Simulation summary

Task: estimate the r2SCAN+rVV10 result for Cl-terminated Si(100)-(2×1), one Cl per dimer atom, after substituting F for 5.1 Cl per nm² (surface unit cell of 1.18 nm²) (remark: from a provisional projection).
Answer: mean ICOHP of the intact back bonds to Si before the modification (surface Si bonded to 1 F of the added atoms) -5.29 eV and mean ICOHP of the intact back bonds to Si after the modification (surface Si bonded to 1 F of the added atoms) -5.47 eV